Computed values

cristobalite-like germanium diselenide (I-42d, no. 122) | r2SCAN+rVV10 | volumetric mass density: 4.73 g/cm3 | decomposition energy ΔE_d (compound minus competing phases): -34 meV per atom | atomisation energy per atom: 3.46 eV/atom; vs measured: GeSe2 (amorphous): density = 4.16 g/cm³ (293 K); GeSe2 (phase not stated): cohesive energy = 3.14 eV per atom (heats of formation)
Fe2RuCl6 (P-1) | r2SCAN+rVV10 | volumetric mass density: 3.84 g/cm3 | decomposition energy ΔE_d (compound minus competing phases): 41 meV per atom | atomisation energy per atom: 3.70 eV/atom
cubic Na3ScF6 (sodium hexafluoroscandate) (Fm-3m, no. 225) | r2SCAN | volumetric mass density: 2.66 g/cm3 | decomposition energy ΔE_d (compound minus competing phases): 118 meV per atom | atomisation energy per atom: 4.65 eV/atom; vs measured: Na3ScF6 (β, P21/c): density = 2.87 g/cm³ (X-ray density, X-ray diffraction)
hexagonal GdTa2B6 (P6/mmm, no. 191) | PBE | volumetric mass density: 10.71 g/cm3 | decomposition energy ΔE_d (compound minus competing phases): -2 meV per atom | atomisation energy per atom: 7.09 eV/atom | density of states at the Fermi level: 0.25 per eV per atom
KMgSb (P4/nmm) | r2SCAN | volumetric mass density: 3.21 g/cm3 | atomisation energy per atom: 2.45 eV/atom
triclinic PH3S (P-1, no. 2) | r2SCAN+D4 | volumetric mass density: 1.49 g/cm3 | decomposition energy ΔE_d (compound minus competing phases): 48 meV per atom
orthorhombic CsCu2I2Br (Cmcm, no. 63) | r2SCAN | volumetric mass density: 4.85 g/cm3 | decomposition energy ΔE_d (compound minus competing phases): 24 meV per atom | atomisation energy per atom: 2.84 eV/atom
monoclinic Fe10B3 (C2/c, no. 15) | r2SCAN | volumetric mass density: 7.44 g/cm3 | decomposition energy ΔE_d (compound minus competing phases): 59 meV per atom | atomisation energy per atom: 5.13 eV/atom | density of states at the Fermi level: 0.41 per eV per atom
monoclinic ScFe6Co6 (C2/m, no. 12) | r2SCAN | volumetric mass density: 7.80 g/cm3 | decomposition energy ΔE_d (compound minus competing phases): 70 meV per atom | atomisation energy per atom: 4.81 eV/atom | density of states at the Fermi level: 0.34 per eV per atom
CaThF6 (Pmma) | r2SCAN | volumetric mass density: 6.37 g/cm3 | decomposition energy ΔE_d (compound minus competing phases): -5 meV per atom | atomisation energy per atom: 6.03 eV/atom
monoclinic HgI2 (mercuric iodide) (C2/m, no. 12) | r2SCAN+D4 | volumetric mass density: 6.10 g/cm3 | decomposition energy ΔE_d (compound minus competing phases): -66 meV per atom; vs measured: HgI2 (P42/nmc): density = 6.4 g/cm³ (300 K)
orthorhombic NiPdPt2S4 (Cmmm, no. 65) | r2SCAN+rVV10 | volumetric mass density: 8.00 g/cm3 | decomposition energy ΔE_d (compound minus competing phases): 28 meV per atom | atomisation energy per atom: 4.71 eV/atom